Computed values

Formula	Space group	expt.	Functional	Remark	Result
RuOsSi4	Cm	-	HSE06	-	calculated band gap 0.2 eV
NbSiAs	No. 129	-	r2SCAN	-	bulk modulus 159 GPa
Pb17BiTi6O36	No. 1	-	r2SCAN+rVV10	-	energy of formation -1.8 eV per atom
Bi4Ti9O18	P-1	-	r2SCAN	-	bulk modulus 45 GPa
InGaTe2	P2/m	-	r2SCAN+rVV10	-	energy of formation -0.4 eV per atom
RhTe2 (rhodium ditelluride)	No. 12	RhTe2 (pyrite type, Pa-3): band gap = 0 eV (a metal, no gap)	r2SCAN+rVV10	-	calculated band gap 0.0 eV
BiFeO4	No. 30	-	r2SCAN+U	-	shear modulus 70 GPa; Young's modulus 183 GPa
HoNi2B2	No. 15	-	r2SCAN	-	density 8.53 g/cm³; energy above competing phases -22 meV/atom; states at Fermi level 0.44 per eV per atom
Li2Ba2SrCaSi2N6	C2/c	-	DD-r2SCANH with spin-orbit coupling	-	excess of the least direct gap over the band gap by DD-r2SCANH 0.10 eV
TlCdCl3 (thallium cadmium trichloride)	No. 62	-	HSE06	-	calculated least direct gap 3.51 eV
BeB4ON4	R3m	-	HSEsol	-	volume 6 Å³ per atom
Sc2Nb5Ga3Al20	No. 38	-	r2SCAN	-	net moment 0.0 μB per atom
BeSb2	No. 15	-	r2SCAN+rVV10	-	energy of formation 0.0 eV per atom
Ca5YGe3(031) surface	No. 62	-	r2SCAN	perhaps lowered by a distortion	surface energy 0.7 J/m²
CsNaGe2O5	No. 14	-	HSE06	-	calculated least direct gap 4.92 eV; calculated band gap with spin-orbit coupling 4.92 eV; density 4.06 g/cm³; energy above competing phases 7 meV/atom
Th2N2Po	No. 139	-	an optimally tuned hybrid (PBE-based)	-	tuned share of exact exchange at short range 29.0 %; spread of the Wannier function that it's tuned on 3.92 Å²